Computed values

formula; system; method; remark; ΔE relative to on-surface O [eV]
subsurface O interstitial at the Si-terminated Mo₃Si(110) surface; least strongly bound atom of the O adlayer (10.3 nm⁻², 7 per cell), lowest-energy site at a depth of up to 2.15 Å, other adatoms remaining on the surface; rev-vdW-DF2; "this method missed its lab check on pure metals; metastable, as a structure with another adatom moved lies over 1 eV lower"; 2.01